Relaxed structures from a DFT study of Sb on Al's site at the Sb core of the 90° Shockley partial in AlSb (F-43m)

They can include metastable forms and reference structures, such as a clean host or a free molecule. Learned potentials proposed many of the starting structures, and made any amorphous part.

The defect in the dipole's cell (Al287Sb289, charge -2), relaxed in r2SCAN:
576
Lattice="21.3824 -21.4636 0.0156 23.9224 21.4636 -0.0279 0 0 17.4789" pbc="T T T"
Sb 22.223 -18.34 0.017
Al 24.723 -17.434 0.02
Sb 24.618 -14.757 0.014
Al 19.564 -13.873 0.014
Al 27.107 -13.817 0.009
Sb 11.951 -11.156 0.021
Sb 19.55 -11.185 0.013
Sb 27.081 -11.155 0.008
Al 22.08 -10.287 0.014
Sb 22.132 -7.606 0.018
Sb 29.617 -7.621 0.009
Al 32.132 -6.773 0.024
Al 9.372 -6.656 0.02
Al 17.1 -6.691 0.008
Al 24.66 -6.699 0.017
Sb 39.54 -4.223 0.045
Sb 32.189 -4.107 0.016
Sb 9.28 -3.978 0.024
Sb 17.236 -4.015 0.006
Sb 24.803 -4.019 0.019
Al 4.175 -3.11 0.016
Al 19.807 -3.13 0.017
Al 27.337 -3.105 0.019
Sb 20.185 -0.471 0.018
Sb 41.658 -0.486 -0.009
Al 22.721 0.447 0.022
Al 1.228 0.453 0.031
Sb 23.022 3.116 0.013
Sb 15.626 3.259 0.001
Al 25.557 4.033 0.018
Al 18.12 4.071 0.012
Al 33.202 4.093 0.042
Sb 18.198 6.724 0.012
Sb 25.684 6.711 0.01
Sb 33.278 6.77 0.037
Al 20.701 7.601 0.006
Al 28.22 7.608 0.015
Al 35.851 7.595 -0.001
Sb 13.204 10.251 -0.003
Sb 20.73 10.264 0.008
Sb 28.261 10.292 0.004
Al 15.726 11.07 0.01
Al 23.229 11.182 -0.001
Al 30.788 11.205 0.012
Sb 15.717 13.712 0.029
Sb 23.193 13.856 -0.006
Sb 30.767 13.887 -0.003
Al 18.212 14.598 0.014
Al 25.699 14.765 -0.008
Sb 25.587 17.44 -0.016
Al 20.571 18.299 -0.009
Al 34.725 -3.379 0.125
Sb 3.783 -0.445 0.098
Al 8.661 0.438 0.068
Al 15.093 0.67 0.331
Sb 35.294 -0.793 0.541
Al 12.729 0.664 1.412
Sb 13.328 -3.887 2.024
Al 13.265 -6.592 2.121
Sb 37.896 -0.693 2.085
Sb 11.927 3.171 2.065
Al 7.053 4.085 2.147
Al 9.464 7.642 2.128
Sb 18.437 -18.336 2.184
Al 20.954 -17.428 2.196
Sb 20.852 -14.752 2.196
Sb 28.354 -14.717 2.177
Al 15.732 -13.902 2.193
Al 23.367 -13.855 2.197
Sb 15.744 -11.192 2.188
Sb 23.34 -11.179 2.196
Sb 30.819 -11.171 2.177
Al 18.284 -10.285 2.2
Al 25.851 -10.267 2.198
Al 33.335 -10.342 2.195
Al 10.69 -10.22 2.213
Sb 33.328 -7.696 2.209
Sb 18.339 -7.594 2.208
Sb 25.896 -7.595 2.199
Sb 10.71 -7.506 2.202
Al 35.855 -6.937 2.244
Al 20.886 -6.705 2.205
Al 28.411 -6.697 2.195
Sb 5.494 -3.979 2.209
Sb 21.033 -4.024 2.213
Sb 28.535 -4.023 2.201
Al 38.271 -3.334 2.199
Al 31.062 -3.151 2.216
Al 15.975 -3.069 2.168
Al 23.585 -3.114 2.208
Al 8.022 -3.03 2.247
Sb 23.964 -0.45 2.203
Sb 31.371 -0.479 2.208
Al 19.046 0.435 2.23
Al 26.549 0.454 2.187
Al 42.811 0.465 2.182
Sb 4.592 3.124 2.187
Sb 19.29 3.108 2.197
Sb 26.824 3.129 2.194
Sb 34.487 3.084 2.193
Al 37.148 3.858 2.16
Al 21.8 4.016 2.2
Al 29.396 4.001 2.215
Al 14.373 4.147 2.157
Sb 37.119 6.595 2.164
Sb 21.924 6.69 2.192
Sb 29.494 6.699 2.195
Sb 14.442 6.787 2.191
Al 16.959 7.594 2.198
Al 24.436 7.61 2.193
Al 32.034 7.624 2.241
Sb 16.974 10.245 2.21
Sb 24.482 10.289 2.187
Sb 32.074 10.323 2.206
Al 19.478 11.124 2.201
Al 27.001 11.202 2.187
Sb 19.451 13.781 2.214
Sb 26.979 13.884 2.181
Al 21.927 14.732 2.184
Al 29.501 14.804 2.185
Sb 21.819 17.403 2.18
Al 24.298 18.33 2.172
Sb 23.95 21.002 2.183
Sb 35.838 -4.32 2.319
Sb 16.55 -0.45 2.264
Al 5.102 0.47 2.256
Sb 7.705 -0.357 2.417
Al 33.85 0.471 2.363
Sb 12.772 -0.403 3.944
Sb 14.508 -7.523 4.341
Al 12.168 -2.999 4.269
Sb 35.13 -0.662 4.342
Sb 41.564 -0.463 4.331
Al 38.972 0.4 4.311
Sb 15.542 3.108 4.32
Sb 38.526 3.069 4.347
Al 41.057 4.005 4.344
Al 10.726 4.127 4.273
Sb 10.712 6.782 4.299
Sb 22.23 -18.328 4.382
Al 24.733 -17.424 4.387
Sb 17.047 -14.771 4.375
Sb 24.622 -14.75 4.381
Al 19.575 -13.867 4.381
Al 27.122 -13.845 4.377
Sb 11.955 -11.192 4.383
Sb 19.561 -11.185 4.379
Sb 27.088 -11.174 4.379
Al 22.088 -10.286 4.381
Al 29.592 -10.28 4.367
Al 14.48 -10.237 4.363
Sb 22.144 -7.608 4.382
Sb 29.614 -7.619 4.381
Al 32.124 -6.761 4.39
Al 17.073 -6.663 4.389
Al 24.668 -6.693 4.384
Al 9.454 -6.531 4.391
Sb 32.162 -4.109 4.419
Sb 39.497 -4.117 4.416
Sb 17.176 -3.974 4.401
Sb 24.82 -4.02 4.384
Sb 9.486 -3.799 4.396
Al 34.651 -3.243 4.448
Al 4.149 -3.115 4.382
Al 19.77 -3.115 4.391
Al 27.352 -3.103 4.399
Sb 3.783 -0.446 4.383
Sb 27.737 -0.445 4.397
Al 15.273 0.421 4.421
Al 22.716 0.443 4.402
Al 1.256 0.47 4.369
Sb 23.035 3.112 4.378
Sb 30.663 3.084 4.404
Sb 8.23 3.265 4.365
Al 33.276 3.915 4.444
Al 18.046 3.995 4.372
Al 25.572 4.028 4.378
Sb 33.312 6.637 4.409
Sb 18.164 6.667 4.379
Sb 25.697 6.713 4.37
Al 35.861 7.549 4.361
Al 13.208 7.648 4.37
Al 20.674 7.561 4.377
Al 28.231 7.623 4.37
Sb 20.718 10.229 4.379
Sb 13.205 10.294 4.377
Sb 28.286 10.317 4.365
Al 15.729 11.106 4.401
Al 23.214 11.165 4.371
Al 30.816 11.256 4.379
Sb 15.715 13.75 4.433
Sb 23.184 13.84 4.367
Sb 30.835 13.958 4.365
Al 18.191 14.684 4.388
Al 25.687 14.754 4.362
Sb 25.572 17.428 4.357
Al 20.558 18.332 4.355
Sb 20.156 -0.455 4.462
Al 30.324 0.399 4.52
Al 8.826 0.677 4.698
Al 11.184 0.661 5.785
Sb 11.902 3.176 6.439
Sb 15.757 -11.169 6.545
Sb 30.832 -11.166 6.546
Al 13.258 -6.6 6.547
Sb 13.316 -3.891 6.542
Al 42.814 0.461 6.507
Al 14.397 4.039 6.517
Sb 14.429 6.707 6.536
Sb 37.163 6.659 6.549
Al 9.475 7.638 6.499
Sb 24.478 10.274 6.549
Al 26.995 11.186 6.546
Sb 26.97 13.865 6.541
Al 21.926 14.741 6.549
Al 29.485 14.789 6.536
Sb 21.817 17.417 6.539
Al 24.302 18.341 6.542
Sb 23.987 21.02 6.538
Sb 18.441 -18.337 6.565
Al 20.96 -17.432 6.571
Sb 20.851 -14.753 6.569
Sb 28.355 -14.706 6.577
Al 15.766 -13.866 6.558
Al 23.368 -13.857 6.569
Sb 23.339 -11.179 6.568
Al 18.296 -10.28 6.561
Al 25.85 -10.265 6.56
Al 33.34 -10.303 6.572
Al 10.691 -10.239 6.566
Sb 33.338 -7.653 6.581
Sb 18.349 -7.598 6.557
Sb 25.897 -7.593 6.569
Sb 10.707 -7.522 6.568
Al 35.843 -6.807 6.617
Al 20.892 -6.71 6.563
Al 28.413 -6.69 6.567
Sb 5.47 -4.004 6.555
Sb 21.035 -4.035 6.56
Sb 28.545 -4.024 6.582
Al 38.24 -3.166 6.571
Al 7.986 -3.051 6.561
Al 23.583 -3.124 6.563
Al 15.931 -3.042 6.608
Al 31.04 -3.041 6.587
Sb 23.943 -0.461 6.57
Sb 31.737 -0.48 6.605
Sb 37.93 -0.496 6.557
Al 18.833 0.437 6.631
Al 4.898 0.463 6.608
Al 26.474 0.465 6.553
Sb 34.679 3.009 6.625
Sb 4.584 3.138 6.563
Sb 19.26 3.095 6.559
Sb 26.817 3.136 6.561
Al 21.784 3.993 6.554
Al 29.385 4.031 6.56
Al 37.222 3.954 6.562
Al 7.055 4.097 6.575
Sb 21.919 6.669 6.555
Sb 29.484 6.718 6.556
Al 16.938 7.569 6.563
Al 24.431 7.594 6.55
Al 32.038 7.595 6.567
Sb 16.967 10.229 6.58
Sb 32.077 10.301 6.553
Al 19.47 11.122 6.557
Sb 19.448 13.784 6.553
Sb 35.811 -4.159 6.657
Sb 7.384 -0.431 6.657
Sb 16.22 -0.371 6.779
Al 35.293 0.354 6.772
Sb 11.152 -0.424 8.298
Al 11.8 -3.023 8.627
Al 30.239 0.412 8.59
Al 10.739 4.111 8.637
Al 27.111 -13.81 8.749
Sb 27.087 -11.147 8.748
Al 14.487 -10.271 8.735
Al 29.599 -10.271 8.732
Sb 14.538 -7.574 8.71
Sb 29.626 -7.608 8.749
Al 17.094 -6.698 8.745
Sb 39.495 -4.143 8.714
Sb 17.23 -4.021 8.742
Al 19.8 -3.136 8.748
Al 27.317 -3.105 8.744
Sb 20.172 -0.476 8.745
Sb 41.679 -0.475 8.716
Sb 27.668 -0.444 8.741
Al 22.702 0.445 8.736
Al 39.171 0.441 8.668
Sb 8.294 3.13 8.728
Sb 23.017 3.111 8.742
Sb 30.636 3.09 8.734
Sb 15.626 3.257 8.737
Al 25.551 4.031 8.734
Al 41.078 4.03 8.736
Al 18.121 4.066 8.747
Sb 33.301 6.637 8.74
Sb 18.2 6.719 8.746
Sb 25.679 6.71 8.738
Sb 10.706 6.765 8.682
Al 13.214 7.61 8.718
Al 20.705 7.591 8.738
Al 28.211 7.612 8.735
Al 35.848 7.557 8.73
Sb 13.21 10.262 8.724
Sb 20.737 10.252 8.733
Sb 28.258 10.296 8.733
Al 23.233 11.179 8.734
Al 30.783 11.216 8.721
Sb 23.2 13.853 8.728
Sb 30.765 13.896 8.722
Al 18.193 14.663 8.727
Al 25.705 14.764 8.728
Sb 25.597 17.439 8.721
Al 20.559 18.308 8.727
Sb 22.226 -18.333 8.763
Al 24.726 -17.429 8.763
Sb 17.051 -14.751 8.751
Sb 24.623 -14.751 8.755
Al 19.58 -13.855 8.755
Sb 11.948 -11.185 8.756
Sb 19.556 -11.173 8.753
Al 22.085 -10.281 8.752
Sb 22.131 -7.603 8.755
Al 9.372 -6.655 8.752
Al 24.656 -6.699 8.752
Al 32.136 -6.74 8.766
Sb 32.183 -4.077 8.767
Sb 9.282 -3.977 8.76
Sb 24.791 -4.025 8.758
Al 4.181 -3.105 8.756
Sb 3.803 -0.44 8.843
Al 8.663 0.442 8.807
Al 1.257 0.464 8.78
Sb 38.558 3.079 8.755
Al 33.252 3.91 8.757
Al 15.718 11.122 8.757
Sb 15.697 13.781 8.785
Al 34.698 -3.28 8.909
Al 15.096 0.668 9.066
Sb 35.176 -0.659 9.36
Al 12.732 0.663 10.149
Sb 37.826 -0.673 10.676
Sb 13.328 -3.886 10.762
Sb 11.928 3.17 10.801
Sb 18.449 -18.331 10.948
Al 20.965 -17.425 10.95
Sb 20.854 -14.75 10.939
Sb 28.356 -14.717 10.916
Al 15.729 -13.9 10.937
Al 23.368 -13.855 10.938
Sb 15.739 -11.192 10.931
Sb 23.338 -11.18 10.935
Sb 30.825 -11.171 10.912
Al 33.346 -10.353 10.926
Al 18.28 -10.287 10.94
Al 25.848 -10.27 10.937
Al 10.688 -10.216 10.936
Sb 33.341 -7.708 10.931
Sb 18.331 -7.596 10.948
Sb 25.887 -7.599 10.937
Sb 10.709 -7.503 10.934
Al 20.877 -6.709 10.942
Al 28.402 -6.705 10.93
Al 13.265 -6.591 10.857
Sb 5.498 -3.979 10.948
Sb 28.509 -4.031 10.935
Al 38.264 -3.307 10.905
Al 15.975 -3.07 10.907
Al 23.56 -3.119 10.939
Sb 23.879 -0.451 10.948
Sb 31.281 -0.468 10.884
Al 26.426 0.473 10.909
Al 42.829 0.471 10.9
Sb 4.595 3.124 10.929
Sb 19.291 3.103 10.932
Sb 26.794 3.139 10.921
Al 37.143 3.871 10.937
Al 21.8 4.012 10.934
Al 29.363 4.024 10.905
Al 7.055 4.085 10.887
Al 14.375 4.145 10.893
Sb 37.11 6.603 10.918
Sb 21.926 6.686 10.928
Sb 29.479 6.717 10.916
Sb 14.444 6.786 10.925
Al 9.467 7.642 10.865
Al 16.961 7.591 10.928
Al 24.437 7.608 10.926
Al 32.019 7.642 10.89
Sb 16.977 10.243 10.931
Sb 24.484 10.287 10.922
Sb 32.068 10.337 10.899
Al 19.482 11.116 10.916
Al 27.002 11.201 10.92
Sb 19.459 13.772 10.897
Sb 26.982 13.883 10.918
Al 21.934 14.727 10.914
Al 29.503 14.804 10.918
Sb 21.826 17.399 10.901
Al 24.305 18.328 10.903
Sb 23.962 21 10.918
Al 35.842 -6.868 11.018
Sb 21.014 -4.029 10.952
Al 31.026 -3.15 10.951
Al 8.025 -3.03 10.985
Sb 16.551 -0.451 11.002
Al 19.048 0.431 10.966
Al 5.111 0.471 11.004
Sb 34.472 3.079 11.025
Sb 35.807 -4.22 11.11
Sb 7.712 -0.357 11.158
Al 33.75 0.488 11.296
Sb 12.774 -0.401 12.683
Al 12.17 -2.997 13.008
Sb 41.52 -0.48 12.999
Al 38.912 0.379 12.985
Al 10.727 4.12 13.011
Sb 10.711 6.775 13.037
Sb 22.237 -18.334 13.129
Al 24.737 -17.429 13.13
Sb 17.031 -14.786 13.118
Sb 24.617 -14.757 13.122
Al 19.564 -13.88 13.121
Al 27.118 -13.857 13.116
Sb 11.95 -11.161 13.118
Sb 19.551 -11.195 13.119
Sb 27.076 -11.19 13.117
Al 22.079 -10.295 13.119
Al 29.582 -10.312 13.103
Al 14.48 -10.224 13.103
Sb 29.587 -7.656 13.114
Sb 22.131 -7.616 13.12
Sb 14.508 -7.513 13.081
Al 32.11 -6.867 13.118
Al 17.073 -6.66 13.13
Al 24.653 -6.703 13.119
Al 9.454 -6.53 13.127
Sb 32.127 -4.224 13.114
Sb 39.537 -4.205 13.061
Sb 17.173 -3.972 13.143
Sb 24.786 -4.028 13.12
Sb 9.487 -3.799 13.135
Al 4.15 -3.122 13.123
Al 19.765 -3.115 13.135
Al 27.309 -3.116 13.114
Sb 3.781 -0.452 13.125
Sb 27.601 -0.443 13.113
Al 1.252 0.463 13.112
Al 30.119 0.474 13.053
Sb 38.472 3.047 13.136
Sb 15.544 3.108 13.059
Sb 23.026 3.117 13.122
Sb 30.593 3.134 13.114
Sb 8.232 3.26 13.104
Al 18.051 3.991 13.108
Al 25.559 4.041 13.111
Al 41.028 3.986 13.099
Al 33.151 4.115 13.121
Sb 18.169 6.662 13.11
Sb 25.694 6.723 13.11
Sb 33.26 6.786 13.093
Al 13.208 7.634 13.108
Al 20.676 7.562 13.112
Al 28.229 7.633 13.103
Al 35.844 7.591 13.093
Sb 20.719 10.231 13.106
Sb 13.204 10.278 13.112
Sb 28.285 10.323 13.103
Al 15.73 11.078 13.126
Al 23.218 11.161 13.108
Al 30.818 11.254 13.097
Sb 23.186 13.837 13.102
Sb 30.836 13.956 13.096
Al 18.214 14.611 13.084
Al 25.689 14.75 13.101
Sb 25.572 17.424 13.094
Al 20.565 18.314 13.073
Sb 20.138 -0.454 13.214
Al 15.276 0.421 13.162
Al 22.689 0.45 13.162
Sb 15.725 13.718 13.151
Al 34.579 -3.309 13.31
Al 8.826 0.673 13.442
Sb 34.026 -0.662 13.784
Al 11.184 0.658 14.527
Sb 31.412 -0.627 15.118
Sb 38.233 -0.832 15.214
Al 42.749 0.432 15.225
Sb 11.903 3.173 15.18
Al 9.471 7.622 15.239
Sb 18.429 -18.358 15.3
Al 20.949 -17.445 15.309
Sb 20.839 -14.767 15.308
Sb 28.351 -14.715 15.317
Al 15.758 -13.854 15.298
Al 23.357 -13.87 15.308
Sb 15.757 -11.158 15.285
Sb 23.326 -11.192 15.307
Sb 30.824 -11.184 15.287
Al 18.297 -10.277 15.302
Al 25.836 -10.287 15.299
Al 33.337 -10.342 15.314
Al 10.689 -10.221 15.307
Sb 33.333 -7.697 15.322
Sb 18.35 -7.595 15.298
Sb 25.87 -7.617 15.305
Sb 10.708 -7.509 15.31
Al 35.85 -6.901 15.344
Al 20.892 -6.709 15.306
Al 28.386 -6.742 15.302
Al 13.261 -6.592 15.288
Sb 28.465 -4.075 15.305
Sb 5.47 -4.016 15.298
Sb 21.034 -4.034 15.304
Sb 13.318 -3.884 15.284
Al 38.364 -3.442 15.295
Al 30.984 -3.269 15.284
Al 7.984 -3.055 15.301
Al 23.58 -3.122 15.311
Sb 23.936 -0.458 15.325
Al 4.894 0.457 15.35
Al 26.459 0.484 15.314
Sb 4.587 3.131 15.304
Sb 19.262 3.1 15.305
Sb 26.794 3.15 15.304
Sb 34.428 3.357 15.302
Al 14.398 4.036 15.258
Al 21.786 4.001 15.303
Al 37.073 4.01 15.292
Al 7.056 4.089 15.315
Al 29.349 4.053 15.296
Sb 14.428 6.702 15.278
Sb 21.918 6.679 15.3
Sb 29.477 6.736 15.297
Sb 37.148 6.707 15.282
Al 16.942 7.552 15.296
Al 24.434 7.597 15.297
Al 32.019 7.651 15.308
Sb 16.974 10.206 15.306
Sb 24.478 10.276 15.294
Sb 32.067 10.342 15.294
Al 19.475 11.11 15.293
Al 26.998 11.184 15.291
Sb 19.453 13.77 15.287
Sb 26.969 13.863 15.285
Al 21.927 14.734 15.284
Al 29.489 14.775 15.279
Sb 21.813 17.412 15.271
Al 24.297 18.337 15.276
Sb 23.945 21.012 15.261
Sb 35.87 -4.261 15.395
Al 15.933 -3.037 15.351
Sb 7.381 -0.436 15.398
Al 18.832 0.442 15.386
Sb 16.219 -0.367 15.525
Sb 35.759 0.661 15.618
Sb 11.151 -0.426 17.04
Al 11.799 -3.023 17.37
Sb 27.776 -0.442 17.431
Al 39.111 0.346 17.423
Al 30.371 0.481 17.443
Sb 38.482 3.017 17.422
Al 41.021 3.989 17.45
Al 10.738 4.106 17.378
Sb 10.702 6.758 17.424
Sb 17.032 -14.779 17.483
Al 14.493 -10.257 17.476
Al 29.594 -10.284 17.471
Sb 14.543 -7.563 17.45
Sb 8.293 3.126 17.469
Sb 30.643 3.15 17.465
Al 13.209 7.602 17.462
